Simulation summary

TiAl [P4/mmm], interstitial P diffusion, fastest direction: [001] | RPBE + harmonic transition-state theory on rescaled r²SCAN geometries and vibrations (remark: not checked against measurements; run without spin, though r2SCAN would give the crystal moments; most of the impurity would be trapped at vacancies, so a measured diffusivity would be lower) | log₁₀[D(100 °C)/(m² s⁻¹)] -26.7 | log₁₀[D(400 °C)/(m² s⁻¹)] -17.2 | log₁₀[D(800 °C)/(m² s⁻¹)] -12.7 | apparent activation energy of the diffusion coefficient at 400 °C 1.59 eV | log₁₀[D₀/(m² s⁻¹)] at 400 °C -5.3
RuSi [Pm3̄m], interstitial S diffusion | r²SCAN+rVV10 + harmonic transition-state theory on rescaled r²SCAN geometries and vibrations (remark: not checked against measurements; the small cell strains the interstitial, raising its energy; the small cell strains the saddle, raising its energy; most of the impurity would be trapped at vacancies, so a measured diffusivity would be lower) | log₁₀[D(100 °C)/(m² s⁻¹)] -21.7 | log₁₀[D(400 °C)/(m² s⁻¹)] -15.1 | log₁₀[D(800 °C)/(m² s⁻¹)] -12.1 | apparent activation energy of the diffusion coefficient at 400 °C 1.08 eV | log₁₀[D₀/(m² s⁻¹)] at 400 °C -7.0
RuAl [Pm3̄m], interstitial F diffusion | r²SCAN+rVV10 + harmonic transition-state theory on rescaled r²SCAN geometries and vibrations (remark: not checked against measurements; rough, as the barrier is comparable to kT; most of the impurity would be trapped at vacancies, so a measured diffusivity would be lower) | log₁₀[D(100 °C)/(m² s⁻¹)] -8.5 | log₁₀[D(400 °C)/(m² s⁻¹)] -8.0 | log₁₀[D(800 °C)/(m² s⁻¹)] -7.7 | apparent activation energy of the diffusion coefficient at 400 °C 0.09 eV | log₁₀[D₀/(m² s⁻¹)] at 400 °C -7.3
W [Im3̄m], interstitial C diffusion | r²SCAN+rVV10 + harmonic transition-state theory on rescaled r²SCAN geometries and vibrations (remark: the same calculation in r2SCAN missed its lab check on diffusivities) | log₁₀[D(100 °C)/(m² s⁻¹)] -28.5 | log₁₀[D(400 °C)/(m² s⁻¹)] -18.8 | log₁₀[D(800 °C)/(m² s⁻¹)] -14.2 | apparent activation energy of the diffusion coefficient at 400 °C 1.63 eV | log₁₀[D₀/(m² s⁻¹)] at 400 °C -6.6
RhAl [Pm3̄m], interstitial H diffusion, excl. tunneling effects | PBEsol + harmonic transition-state theory on rescaled r²SCAN geometries and vibrations (remark: not checked against measurements) | log₁₀[D(100 °C)/(m² s⁻¹)] -11.7 | log₁₀[D(400 °C)/(m² s⁻¹)] -9.4 | log₁₀[D(800 °C)/(m² s⁻¹)] -8.4 | apparent activation energy of the diffusion coefficient at 400 °C 0.38 eV | log₁₀[D₀/(m² s⁻¹)] at 400 °C -6.6
Al [Fm3̄m], interstitial N diffusion | PBEsol + harmonic transition-state theory on rescaled r²SCAN geometries and vibrations (remark: the same calculation in r2SCAN missed its lab check on diffusivities) | log₁₀[D(100 °C)/(m² s⁻¹)] -18.2 | log₁₀[D(400 °C)/(m² s⁻¹)] -12.7 | log₁₀[D(800 °C)/(m² s⁻¹)] -10.2 | apparent activation energy of the diffusion coefficient at 400 °C 0.92 eV | log₁₀[D₀/(m² s⁻¹)] at 400 °C -5.8
ScAl [Pm-3m], Cl migration by the interstitial mechanism | RPBE + harmonic transition-state theory on rescaled r²SCAN geometries and vibrations (remark: not checked against measurements; most of the impurity would be trapped at vacancies, so a measured diffusivity would be lower) | log₁₀[D(100 °C)/(m² s⁻¹)] -21.8 | log₁₀[D(400 °C)/(m² s⁻¹)] -14.8 | log₁₀[D(800 °C)/(m² s⁻¹)] -11.6 | apparent activation energy of the diffusion coefficient at 400 °C 1.15 eV | log₁₀[D₀/(m² s⁻¹)] at 400 °C -6.2
Ti2AlC [P63/mmc], H migration by the interstitial mechanism, no tunneling, in the fastest direction, within the (001) plane | r²SCAN+rVV10 + harmonic transition-state theory on rescaled r²SCAN geometries and vibrations (remark: not checked against measurements) | log₁₀[D(100 °C)/(m² s⁻¹)] -11.2 | log₁₀[D(400 °C)/(m² s⁻¹)] -9.0 | log₁₀[D(800 °C)/(m² s⁻¹)] -8.0 | apparent activation energy of the diffusion coefficient at 400 °C 0.35 eV | log₁₀[D₀/(m² s⁻¹)] at 400 °C -6.4
Ru [P6₃/mmc], interstitial N diffusion, in the (001) plane, where transport is slowest | PBEsol + harmonic transition-state theory on rescaled r²SCAN geometries and vibrations (remark: the same calculation in r2SCAN missed its lab check on diffusivities) | log₁₀[D(100 °C)/(m² s⁻¹)] -23.8 | log₁₀[D(400 °C)/(m² s⁻¹)] -16.0 | log₁₀[D(800 °C)/(m² s⁻¹)] -12.4 | apparent activation energy of the diffusion coefficient at 400 °C 1.29 eV | log₁₀[D₀/(m² s⁻¹)] at 400 °C -6.3
Ni3Si [Pm-3m], H migration by the interstitial mechanism, no tunneling | PBEsol + harmonic transition-state theory on rescaled r²SCAN geometries and vibrations (remark: not checked against measurements) | log₁₀[D(100 °C)/(m² s⁻¹)] -23.7 | log₁₀[D(400 °C)/(m² s⁻¹)] -15.4 | log₁₀[D(800 °C)/(m² s⁻¹)] -11.6 | apparent activation energy of the diffusion coefficient at 400 °C 1.38 eV | log₁₀[D₀/(m² s⁻¹)] at 400 °C -5.1
CuAl₂ [I4/mcm], interstitial He diffusion, fastest direction: [001] | RPBE + harmonic transition-state theory on rescaled r²SCAN geometries and vibrations (remark: not checked against measurements; most of the impurity would be trapped at vacancies, so a measured diffusivity would be lower) | log₁₀[D(100 °C)/(m² s⁻¹)] -13.5 | log₁₀[D(400 °C)/(m² s⁻¹)] -10.3 | log₁₀[D(800 °C)/(m² s⁻¹)] -8.8 | apparent activation energy of the diffusion coefficient at 400 °C 0.53 eV | log₁₀[D₀/(m² s⁻¹)] at 400 °C -6.3
Ta₂N [P3̄1m], interstitial Cl diffusion, Cl on the N site with that atom kicked out in the ground state, along the fastest diffusion direction, in the (001) plane | RPBE + harmonic transition-state theory on rescaled r²SCAN geometries and vibrations (remark: not checked against measurements; the lowest interstitial has a host atom off its site, which may take a high barrier to reach; the small cell strains the saddle, raising its energy; most of the impurity would be trapped at vacancies, so a measured diffusivity would be lower; reaching this path from the most stable site may cost more) | log₁₀[D(100 °C)/(m² s⁻¹)] -14.3 | log₁₀[D(400 °C)/(m² s⁻¹)] -11.0 | log₁₀[D(800 °C)/(m² s⁻¹)] -9.5 | apparent activation energy of the diffusion coefficient at 400 °C 0.55 eV | log₁₀[D₀/(m² s⁻¹)] at 400 °C -6.9
Ni2Si [Pnma], O migration by the interstitial mechanism, in the slowest direction, along [001] | RPBE + harmonic transition-state theory on rescaled r²SCAN geometries and vibrations (remark: not checked against measurements) | log₁₀[D(100 °C)/(m² s⁻¹)] -21.2 | log₁₀[D(400 °C)/(m² s⁻¹)] -14.8 | log₁₀[D(800 °C)/(m² s⁻¹)] -11.8 | apparent activation energy of the diffusion coefficient at 400 °C 1.07 eV | log₁₀[D₀/(m² s⁻¹)] at 400 °C -6.7
V₂N [P3̄1m], interstitial H diffusion, over-barrier hopping only, along the fastest axis, (001) in-plane | RPBE + harmonic transition-state theory on rescaled r²SCAN geometries and vibrations (remark: not checked against measurements; reaching this path from the most stable site may cost more) | log₁₀[D(100 °C)/(m² s⁻¹)] -15.4 | log₁₀[D(400 °C)/(m² s⁻¹)] -11.3 | log₁₀[D(800 °C)/(m² s⁻¹)] -9.5 | apparent activation energy of the diffusion coefficient at 400 °C 0.67 eV | log₁₀[D₀/(m² s⁻¹)] at 400 °C -6.3
Al₃Sc [Pm3̄m], interstitial S diffusion | RPBE + harmonic transition-state theory on rescaled r²SCAN geometries and vibrations (remark: not checked against measurements; most of the impurity would be trapped at vacancies, so a measured diffusivity would be lower) | log₁₀[D(100 °C)/(m² s⁻¹)] -16.7 | log₁₀[D(400 °C)/(m² s⁻¹)] -12.4 | log₁₀[D(800 °C)/(m² s⁻¹)] -10.5 | apparent activation energy of the diffusion coefficient at 400 °C 0.71 eV | log₁₀[D₀/(m² s⁻¹)] at 400 °C -7.1
Ir [Fm-3m], He migration by the interstitial mechanism | PBEsol + harmonic transition-state theory on rescaled r²SCAN geometries and vibrations (remark: not checked against measurements; most of the impurity would be trapped at vacancies, so a measured diffusivity would be lower) | log₁₀[D(100 °C)/(m² s⁻¹)] -9.8 | log₁₀[D(400 °C)/(m² s⁻¹)] -8.7 | log₁₀[D(800 °C)/(m² s⁻¹)] -8.3 | apparent activation energy of the diffusion coefficient at 400 °C 0.17 eV | log₁₀[D₀/(m² s⁻¹)] at 400 °C -7.4